- out-diffusion of nitrogen at the (10-10) face of ruthenium, 1.4 N atoms/nm², from its most stable site 2.15 to 4.3 Å deep to that up to 2.15 Å deep: RPBE + harmonic transition-state theory on rescaled rev-vdW-DF2 geometries and vibrations base-10 logarithm of the rate constant in s⁻¹ at 200 °C 0.3, base-10 logarithm of the rate constant in s⁻¹ at 300 °C 2.5, base-10 logarithm of the rate constant in s⁻¹ at 400 °C 4.1
- fluorinated silica glass (SiOF) at 7 at.% F (simulated as Si36F8O68), reaction Si-O + HCl → Si-Cl + H-O of one molecule with one Si-O bond, at one 1.62 Å bond picked for a low product, with the attacked Si bonded to 1 F and 3 O, and the leaving O to 2 Si at an angle of 135° to the bond: transition-state theory on r²SCAN+rVV10 (remark: not checked against measurements; the glass is a bond-switching model; may be several orders of magnitude too high; no tunnelling or back reaction) lg k at 25 °C (rate constant k in s⁻¹, reactant molecule already beside the bond) -14.6, base-10 logarithm of the per-bond reaction rate in s⁻¹ under equilibrium with the gas phase (p = 1 bar, T = 25 °C) -14.8
- porous organosilicate glass (SiCOH) with two methyl groups to three Si (modelled as Si27C18O45H54), reaction Si-CH3 + HCl → Si-Cl + CH4 of one molecule with one Si-CH3 bond, at one 1.84 Å bond picked for a low product, with the attacked Si bonded to 3 O and 1 C, and the leaving C to 3 H and 1 Si at angles of 110°, 111° and 111° to the bond: transition-state theory on r²SCAN+rVV10 (remark: not checked against measurements; the glass is a bond-switching model; may be several orders of magnitude too high; no tunnelling or back reaction) lg k at 25 °C (rate constant k in s⁻¹, reactant molecule already beside the bond) -22.1, base-10 logarithm of the per-bond reaction rate in s⁻¹ under equilibrium with the gas phase (p = 1 bar, T = 25 °C) -22.6
- gas-phase reaction AlH2I → AlH + HI: transition-state theory on ωB97M(2)//ωB97M-V with Lindemann falloff (remark: the same calculation in ωB97M-V missed its lab check on main-group rates) log₁₀ of the unimolecular rate constant k_uni (s⁻¹) at 300 °C in 100 Pa of N2 -12.7
- carbon ingress at the (110) face of tantalum, 1.6 C atoms/nm², from its most stable site up to 2.15 Å deep to that 2.15 to 4.3 Å deep: BEEF-vdW + harmonic transition-state theory on rescaled rev-vdW-DF2 geometries and vibrations base-10 logarithm of the rate constant in s⁻¹ at 200 °C -6.6, base-10 logarithm of the rate constant in s⁻¹ at 300 °C -3.2, base-10 logarithm of the rate constant in s⁻¹ at 400 °C -0.7
- out-diffusion of hydrogen at the (110) face of copper, 1.8 H atoms/nm², from its most stable site 2.15 to 4.3 Å deep to that up to 2.15 Å deep, no tunneling: BEEF-vdW + harmonic transition-state theory on rescaled rev-vdW-DF2 geometries and vibrations base-10 logarithm of the rate constant in s⁻¹ at 200 °C 9.2, base-10 logarithm of the rate constant in s⁻¹ at 300 °C 9.8, base-10 logarithm of the rate constant in s⁻¹ at 400 °C 10.3
- P2O5-SiO2 glass with an atomic ratio Si:P of 8:1 (model composition Si32P4O74), reaction Si-O + HF → Si-F + H-O of one molecule with one Si-O bond, at one 1.63 Å bond picked for a low transition state, with the attacked Si bonded to 4 O, and the leaving O to 2 Si at an angle of 127° to the bond: transition-state theory on r²SCAN+rVV10 (remark: not checked against measurements; the glass is a bond-switching model; may be several orders of magnitude too high; no tunnelling or back reaction) lg k at 25 °C (rate constant k in s⁻¹, reactant molecule already beside the bond) -1.6, base-10 logarithm of the per-bond reaction rate in s⁻¹ under equilibrium with the gas phase (p = 1 bar, T = 25 °C) -1.7
- subsurface B migration toward the Si-terminated (112) surface of tetragonal-phase MoSi2, 1.2 B atoms/nm², from its most stable site up to 2.15 Å deep to that on the surface: BEEF-vdW + harmonic transition-state theory on rescaled rev-vdW-DF2 geometries and vibrations (remark: not checked against measurements) base-10 logarithm of the rate constant in s⁻¹ at 200 °C 3.3, base-10 logarithm of the rate constant in s⁻¹ at 300 °C 5.0, base-10 logarithm of the rate constant in s⁻¹ at 400 °C 6.2
- near-surface diffusion of H deeper into Al/Rh-terminated RhAl(110), 1.3 H atoms/nm², from its most stable site up to 2.15 Å deep to that 2.15 to 4.3 Å deep, no tunneling: rev-vdW-DF2 + harmonic transition-state theory (remark: not checked against measurements) base-10 logarithm of the rate constant in s⁻¹ at 200 °C 6.5, base-10 logarithm of the rate constant in s⁻¹ at 300 °C 7.7, base-10 logarithm of the rate constant in s⁻¹ at 400 °C 8.5
- gas-phase reaction Al(CH3)2Cp → Al(cyclo[CCHCHCHCH])(CH3) + CH4: transition-state theory on ωB97M-V//PBE0-D3(BJ) with Lindemann falloff (remark: this method missed its lab check on main-group rates) log₁₀ of the unimolecular rate constant k_uni (s⁻¹) at 300 °C in 100 Pa of N2 -13.2
- gas-phase reaction HCHO → CO + H2: transition-state theory on r²SCAN-D4//PBE0-D3(BJ) with Lindemann falloff (remark: the same calculation in ωB97M-V missed its lab check on main-group rates) log₁₀ of the unimolecular rate constant k_uni (s⁻¹) at 300 °C in 100 Pa of N2 -18.9
- amorphous As2Se3, reaction As-Se + H2O → As-OH + H-Se of one molecule with one As-Se bond, at one 2.43 Å bond picked as typical, with the attacked As bonded to 3 Se, and the leaving Se to 2 As at an angle of 98° to the bond: transition-state theory on r²SCAN+rVV10 (remark: not checked against measurements; a learned potential made the glass; may be several orders of magnitude too high; no tunnelling or back reaction) lg k at 25 °C (rate constant k in s⁻¹, reactant molecule already beside the bond) -11.4, base-10 logarithm of the per-bond reaction rate in s⁻¹ under equilibrium with the gas phase (p = 1 bar, T = 25 °C) -14.4